First-principles data

| Crystal | Space group | Functional | Fröhlich coupling constant for electrons | E_b of the large electron polaron [meV] | Fröhlich polaron coupling constant α_h of valence-band holes | Large-polaron binding energy E_p (holes) [meV] | Clamped-ion dielectric constant ε_∞ for polaron modeling | Zero-frequency permittivity ε(0) used in polaron modelling |
|---|---|---|---|---|---|---|---|---|
| Li2CaO2 | P-3m1, no. 164 | r²SCAN | 2.87 | 231.1 | 3.92 | 320.5 | 3.13 | 9.9 |